Calculated properties

Ti₄C₂PSe in P6̄m2 | r2SCAN meta-GGA | B0 184 GPa
barium copper titanium oxide (BaCu₃Ti₄O₁₂) in Im3̄ | r2SCAN meta-GGA | B0 220 GPa
barium cadmium sulfide (Ba₂CdS₃) in Pnma | r2SCAN+rVV10 | B0 47 GPa
La3Pd4Ag2 in C2/m | r2SCAN meta-GGA | B0 77 GPa
titanium tantalum gallium nitride (TiTaGaN) in P6̄m2 | r2SCAN meta-GGA | B0 197 GPa
Fe-Ir-Pt compound Fe₃Ir₂Pt in P4/mmm | r2SCAN meta-GGA | B0 237 GPa
scandium nickel rhodium phosphide (Sc₂Ni₂Rh₄P) in I4/mmm | r2SCAN meta-GGA | B0 189 GPa
barium calcium cobalt oxide (BaCaCoO₄) in P2₁/m | r2SCAN+U | B0 61 GPa